First-principles data

| Formula | Case | Functional | Remark | Intensity-weighted harmonic frequency ΣI_iω_i/ΣI_i [1/cm] |
|---|---|---|---|---|
| clean Si(001)-2×1 | band of the Si-H stretch of SiH3 bonded to Si (mixed with the symmetric Si-H stretch of SiH2 bonded to Ge and Si; 3 modes per cell) at the reacting site after the step Si2H6(g) → Si2H5* + H* (at neighbouring atoms of two dimers in one row (bare Si and bare Ge)), 2.4 nm² cell | rev-vdW-DF2 | the product may have lower forms | 2141 |